compound	symmetry	case	method	remark	result
4H-SiC	-	substitutional gold on the silicon site, Si_h site, net magnetic moment 2 μB when the charge is +1 and 3 μB when it is 0	DFT-r2SCAN	-	mass-weighted lattice relaxation ΔQ between the +1 and 0 charge states 0.54 amu^½ Å; ΔR_max between charge states +1 and 0 0.04 angstrom
2H-MoTe2	-	substitutional indium on the molybdenum site	DFT-HSE06	not checked against measurements	acceptor ionization energy (0/1-) 0.49 eV; E_CBM - E(0/1-) 0.72 eV
monoclinic HfO2(-111) hydroxylated to 2.3 bridged and 2.3 terminal OH groups/nm²	-	C atom (in C6H17HfN2; bonded to 2 H, N and C; one of 2 alike) of the adsorbed product of the step O-Hf(NEtMe)3* → O-HfH(NEtMe)2* + MeN=CHMe (earlier: Hf(NEtMe)4 binds at O-H and loses NEtMe as HNEtMe), adsorbate coverage of 0.76 per nm²	r²SCAN ΔSCF on r²SCAN+rVV10 geometries	its lab check passed, but had no case like this; the product may have lower forms	binding energy Eb of the carbon 1s level with respect to the vacuum level of the surface without adsorbates (calibrated to one measured line) 290.65 eV
pristine NiAl(110)	-	C atom (bonded to O and Co, and to Ni of the surface) of intact adsorbed Co(CO)3(NO), adsorbate coverage of 1.08 per nm²	PBEsol ΔSCF on r²SCAN+rVV10 geometries	not checked against measurements	ΔBE(C 1s) vs. C bonded to O and Co in Co(CO)3(NO)(g), bare-surface work function added -3.17 eV
the fcc Cu(111) / δ-Ni2Si(010) junction	-	listed from the bottom up, matched at 20:3 surface cells, strained by up to 2.3%, each crystal's close-packed rows turned from the last one's by 1°	r²SCAN + Landauer transport	this method missed its lab check on sharp joins of pure metals; an idealized interface; may not be converged	resistance-area product 0.943 fΩ m²; average probability that an electron coming from the lower Cu is reflected 60.0 %; mean backscattering probability for electrons from the upper Ni2Si 24.5 %; G/A (Landauer) 0.4478 ×10¹⁵ S/m²
gaseous Al(EtCp)Me2	-	name: (ethylcyclopentadienyl)dimethylaluminium	ωB97M-V//ωB97X-D3(BJ)	the ion is at best metastable	weight of Al-centered 3p orbitals in the rearranged anion's excess-electron orbital 53 %; weight of Al-centered 3s orbitals in the rearranged anion's excess-electron orbital 17 %; weight of C-centered 2p orbitals in the rearranged anion's excess-electron orbital 11 %; weight of H-centered 1s orbitals in the rearranged anion's excess-electron orbital 6 %; residual weight of the rearranged anion's excess-electron orbital after projection onto the occupied free-atom shells 10 %; rms radius of the added electron's orbital after rearrangement of the anion 2.5 angstrom
Lu5Tl3	P63/mcm	r2SCAN structure	DFT-r2SCAN	-	ballistic conductance per unit area across the (0001) plane 0.250 ×10¹⁵ S/m²; ballistic conductance per unit area across the (10-10) plane 0.249 ×10¹⁵ S/m²; ballistic conductance per unit area across the (11-20) plane 0.255 ×10¹⁵ S/m²; ballistic conductance per unit area across the (10-11) plane 0.265 ×10¹⁵ S/m²
short-circuited Pd(001)/PbTiO3(001)/Pd(001) capacitor with a tetragonal P4mm film	-	17 cation planes thick, ending in TiO2, fcc Pd strained to fit the film, abrupt single-domain model	r²SCAN+rVV10	not checked against measurements; carriers spilled into the film in r2SCAN+rVV10, so barriers and fields reflect a pinned band edge, not the interface	ratio of the out-of-plane polarization in the middle of the film to that of the bulk 82 %
an O vacancy near the interface of amorphous Al2O3 on amorphous InGaZnO4	-	1.2 Å into the amorphous Al2O3 from interface 1, at a site bonded to 2 Al + 1 Ga	DFT-HSE06	one site in one model; shallow levels aren't counted; includes a wider rearrangement of the stack; a lower structure may be missing	stable defect charge from VBM to CBM of amorphous InGaZnO4 2 e
dried amorphous SiO2, with strained, exposed Si and 1.4 free OH per nm²	-	surface Si atom (bonded to 3 O, and to F of the adsorbate; 1.7 Å below the adsorbate-free surface's top heavy atom) beside reacted NF3 (split into FNO (with O from the slab, with no bond to the surface) and 2 × F (on Si)), coverage 0.69 per nm²	HSE06 ΔSCF on r²SCAN+rVV10 geometries	its lab check passed, but had no case like this; one small patch, and a learned potential made the glass; the surface is metastable, as it has a lower form; other products may be lower	binding energy Eb of the silicon 2p3/2 level with respect to the vacuum level of the surface without adsorbates (calibrated to one measured line) 109.55 eV; Si 2p3/2 BE shift from the substrate signal 0.70 eV
monoclinic ZnGaInO4	P2/m	substitutional iridium on the gallium site, Ga and Zn ordered in rows, charge +1, spin 1/2, about Cs symmetry, nucleus: O with 1 Ga at 1.89 Å, 1 Ir at 1.94 Å and 1 Zn at 2.06 Å, 1.94 Å from the atom with the most spin, mean of 2 alike	DFT-HSE06	-	isotropic ¹⁷O HFCC -45.1 MHz; ¹⁷O dipolar hyperfine coupling T (A∥ = a_iso + 2T) -14.7 MHz; eQV_zz/h at the ¹⁷O nucleus 7.94 MHz; electric field gradient asymmetry parameter 0.37; net unpaired spin inside the atomic Voronoi polyhedron 0.086 electrons; integrated s spin density inside the atomic PAW sphere 0.005 electrons
a free-standing (112) film of 8 cation layers cut from tetragonal (P42/nmc) ZrO2	-	indexed on a 3.6 × 3.6 × 5.2 Å cell, with 2 × (O replaced by 2 F) on each face per 37 Å² cell	r²SCAN+rVV10	not checked against measurements	surface stress fxx (x along the 5.08 Å cell edge, tensile > 0) -0.85 N/m; surface stress in the in-plane direction orthogonal to the 5.08 Å edge of the surface cell (positive values tensile) -0.67 N/m; absolute off-diagonal component of the surface stress tensor, with one axis along the 5.08 Å cell edge 0.03 N/m
bixbyite In2O3	-	interstitial lanthanum atom, lowest-energy state along the hop path	DFT-r2SCAN	not checked against measurements	relaxation volume at charge +3, Fermi level at the top of the valence band 22.5 Å³; relaxation volume for q = +3, EF at the CBM 38.7 Å³
cubic Ge	Fd-3m	Ge primary knock-on atom (PKA), E_PKA = 17.2 eV, one run, T = 0 K, 144 atoms, CN = 4 (Ge), initial velocity along [-1 -0.52 -0.09], 43° off the PKA→bonded neighbor vector, impact parameter b = 1.2 Å to Ge 3.8 Å ahead	r²SCAN molecular dynamics	-	kinetic energy of the primary knock-on atom at 62.21 fs 1.94 eV; kinetic energy of the primary knock-on atom at 87.85 fs 0.73 eV; kinetic energy of the primary knock-on atom at 131.15 fs 0.18 eV; kinetic energy of the primary knock-on atom at 198.65 fs 0.08 eV; kinetic energy of the primary knock-on atom at 301.12 fs 0.79 eV; kinetic energy of the primary knock-on atom at 447.12 fs 0.22 eV
amorphous mixed oxide of indium, gallium and zinc in the atomic proportions 2:2:1	-	O atom (bonded to 2 In and 1 Ga at 1.87 to 2.15 Å), melt-quench model no. 8, without defects	DFT-r2SCAN	such values missed their lab check; a learned potential made the glass	¹⁷O C_Q 4.91 MHz; quadrupolar asymmetry parameter ηQ 0.50
β-Si3N4	P63/m	pair made of substitutional phosphorus on the silicon site and an interstitial hydrogen atom, total spin moment of 0 μB in the 0 charge state and 1 μB in the -1 charge state	HISS	it has rearranged away from the named sites; one charge is never the lowest (negative U); such values missed their lab check	vertical photoionisation energy for electron release from charge state -1 3.85 eV; vertical emission energy for radiative hole capture at charge state -1 2.77 eV